DFT results

Compound & System & Theory & Remark & (0/-1) charge transition level above the VBM of amorphous ZrO$_2$ [eV] \\
\hline
interstitial H near the a-ZrO$_2$/a-Al$_2$O$_3$ interface & 1.9 Å from interface 2 in a-ZrO$_2$, bonded to 1 O for q = +1 and to 2 Zr for q = -1 & HISS & one site in one model; a metastable level in HSE06; the H stays a proton, with its electrons on the stack's own atoms; the same calculation in HSE06 missed its lab check & 4.10 \\